- VNiGe (P63/mmc): r2SCAN + SOC magnetic anisotropy energy density 0.17 MJ/m³, magnetic anisotropy ΔE 0.041 meV per magnetic atom
- Sr4Fe3IrSi4 (Pm): r2SCAN+rVV10 EFG Vzz (Ir) 5.46 ×10²¹ V/m², ηQ(Ir) 0.57, size of the Ir NMR quadrupolar coupling CQ 108 MHz, highest Ir NQR frequency 56.7 MHz
- monoclinic IrCdNa₂Cl₈ (P2/m, no. 10): r2SCAN+rVV10 EFG Vzz (Ir) -31.6 ×10²¹ V/m², ηQ(Ir) 0.29, size of the Ir NMR quadrupolar coupling CQ 624 MHz, highest Ir NQR frequency 317 MHz
- half-Heusler PbAuDy: DFT-HSE06 Seebeck coefficient at zero doping and 300 K with 1/τ(E) ∝ DOS(E) -46 μV/K, Seebeck coefficient at zero doping and 600 K with 1/τ(E) ∝ DOS(E) -31 μV/K, Seebeck coefficient at zero doping and 900 K with 1/τ(E) ∝ DOS(E) -19 μV/K
- rhombohedral CoCaSi₂ (R3̄m, no. 166): DFT-r2SCAN spin-wave stiffness constant D 1340 meV Å², magnetic exchange stiffness (Aex) 6.7 pJ/m
- SrMg₂N₂(101̄1) on SiO₂(110) (I4̄2d): r2SCAN+rVV10 ideal work of separation 1.31 J m⁻², interface dipole potential step ΔV -2.27 eV
- B3 zinc(II) oxide, S at the O position (S_{O}), in the growth limit that most favours this defect: r2SCAN with HSE06 band edges (remark: further charges may be stable) formation energy at the VBM for charge state +2 0.90 eV, formation energy at the VBM for charge state +1 1.03 eV
- orthorhombic caesium tetrachloroferrate(III) (Pnma, no. 62): r2SCAN+U+rVV10 C66 1.0 GPa
- PbBi2CdO6 (R3): DFT-r2SCAN square root of the per-axis mean-square displacement (MSD) of Pb at 0 K 0.030 Å, square root of the per-axis mean-square displacement (MSD) of Bi at 0 K 0.033 Å, square root of the per-axis mean-square displacement (MSD) of Cd at 0 K 0.038 Å, square root of the per-axis mean-square displacement (MSD) of O at 0 K 0.061 Å
- monoclinic HgRbSbSe₃ (P2₁/c, no. 14): r2SCAN+rVV10 EFG Vzz (Hg) -15.3 ×10²¹ V/m², ηQ(Hg) 0.49
- monoclinic IrNi₂ (C2/m, no. 12): r2SCAN + SOC m_orb(Ir) for M ∥ [0.45 0 1] 0.075 Bohr magnetons, m_orb(Ir) for M ∥ [−0.26 0 1] 0.097 Bohr magnetons
- monoclinic SnN₂S₂ (C2/m, no. 12): r2SCAN+rVV10 lattice vibrational free energy at 298 K 0.0 meV atom⁻¹
- monoclinic strontium gallate (P2₁/c, no. 14), N at the O position (N_{O}), 4e site at (0.15, 0.24, 0.08), most favorable growth conditions for the defect: r2SCAN with HSE06 band edges formation energy at the VBM for charge state +2 -0.37 eV
- WS₂ monolayer–Nb₀.₉Zr₀.₁O₂.₄₅ interface: DFT-r2SCAN (remark: a learned potential made the glass; this method failed its lab check) mass density of the insulator 4.006 g/cc, optical dielectric constant of the insulator 4.202
- tetragonal AuAg₃Sr₂Sb₄ (P4̄m2, no. 115): r2SCAN+rVV10 EFG Vzz (Au) -5.27 ×10²¹ V/m², ηQ(Au) 0.00
- orthorhombic copper indium ditelluride (Pmn2₁, no. 31): r2SCAN+rVV10 √⟨u_a²⟩ of Te at 298 K 0.119 Å, RMS atomic displacement (Te, b axis, 298 K) 0.115 Å, rms thermal displacement of Te atoms parallel to c at 298 K 0.120 Å
- tetragonal AuAg₄Pd₄ (I4/mmm, no. 139), Mössbauer hyperfine parameters of 197Au: DFT-r2SCAN Au quadrupole splitting 0.66 mm/s, EFG Vzz (Au) 6.26 ×10²¹ V/m², ηQ(Au) 0.00
- rhombohedral Sr₂OCN₂ (R3̄m, no. 166), Sr interstitial (Srᵢ), in the growth limit that most favours this defect: r2SCAN with HSE06 band edges (remark: further charges may be stable) formation energy at the VBM for charge state +1 -0.53 eV
- tetragonal IrNiCaP₂ (I4̄m2, no. 119), Mössbauer hyperfine parameters of 193Ir: DFT-r2SCAN Ir quadrupole splitting -0.89 mm/s, EFG Vzz (Ir) -5.79 ×10²¹ V/m², ηQ(Ir) 0.00
- 4H-SiC–Ti₀.₈Ga₀.₂O₁.₉ interface: DFT-r2SCAN (remark: a learned potential made the glass) mass density of the insulator 3.468 g/cc, optical dielectric constant of the insulator 4.238
- FeS2O6 (P-1), at 300 K: r2SCAN+U lattice thermal conductivity along the a axis within a single 100 nm grain 2.6 W/m-K, κL along b in a single 100 nm grain 1.7 W/m-K, lattice contribution to the thermal conductivity along c within one grain of size 100 nm 1.7 W/m-K
- trigonal IrNaKCl₆ (P3̄1c, no. 163): r2SCAN+rVV10 Ir spin moment magnitude (with SOC) 0.07 Bohr magnetons
- orthorhombic InLaS₃ (Pnma, no. 62): r2SCAN + SOC (remark: The undoped crystal's own electrons and holes change the coefficient by 10 μV/K or more up to 10¹⁸ per cm³ at 900 K, and the second set's often at heavier doping and lower temperature too. Those values hang on the gap, and on giving electrons and holes the same relaxation time. r2SCAN usually makes a gap too narrow. HSE06 gives these bands a gap of 1.79 eV) ni(600 K) 4.8e+14 cm⁻³
- hexagonal In₆Ca₂BaO₁₂ (P6̄, no. 174), p-type conduction: r2SCAN + SOC (remark: The holes are so heavy that they may hop rather than move in bands, which the calculation assumes) maximum power factor divided by relaxation time at 300 K 15 ×10¹⁰ W/(m K² s), maximum power factor divided by relaxation time at 600 K 18 ×10¹⁰ W/(m K² s)